Simulation summary

We ran optB86b-vdW on the (110) surface of TiGeSi (F222) (4.2 Å film) (remark: doubtful) and found that its work function Φ is 4.04 eV. We ran WC on the (111) surface of Ba (Fm-3m) (10.7 Å film) (remark: doubtful) and found that its D(E) averaged from about 0.2 eV below to about 0.2 eV above EF is 1.982 states/eV per atom. We ran GGA-PBE on the neutral Nᵢ defect in V₂NbN₃ (P-6m2, No. 187) (supercell of 24 atoms) and found that its largest displacement magnitude among host-lattice atoms is 0.631 Å. We ran EAM (force field) on the NiAgCu₂(110) surface (P4mm, No. 99) (7.6 Å thin film) and found that its surface formation energy is 1.31 J/m2. When the GeSi₅(010) surface (Imm2, No. 44) (H-passivated thin film, t = 17.4 Å) is calculated with GGA-PBEsol, the film thickness t between the outermost non-hydrogen atom centers is 15.47 Å and the minimum interatomic distance excluding H atoms is 2.346 Å. We ran GGA-PBEsol on the (111) surface of Fe3Ge (Pm-3m) (6.2 Å film) (remark: doubtful) and found that its D(E) averaged from about 0.2 eV below to about 0.2 eV above EF is 0.669 states/eV per atom and its spin polarization near EF is -18.85 %. When a (11-20) surface slab of GaP (thickness ~8 Å, As replacing the outermost P atoms) is calculated with HSE06@PBE, the valence band maximum below the vacuum level is 5.70 eV. We ran r²SCAN on the SnGe₄Si(11-20) surface (P3m1, No. 156) (H-passivated thin film, t = 4.1 Å) and found that its CBM depth below vacuum is 2.97 eV. We ran MS2 on Li2TaNbO6 (R3) and found that its direction-averaged hole mass mh (harmonic mean) is 1.917 m0. When MgCdZnO₃ (Cm, No. 8) is calculated with GGA-PBEsol, the direction-averaged hole mass mh (harmonic mean) is 0.577 m0. We ran r²SCAN on a sheet of BiSb3Se6 and found that its cell parameter a is 4.054 Å, its unit-cell parameter b is 7.100 Å and its thickness t measured between outermost atomic centres is 6.970 Å. We ran PET-OMat-S (machine-learned potential) on AuCuSn₂ (P-3m1, No. 164) and found that its V/N is 21.6 A^3/atom.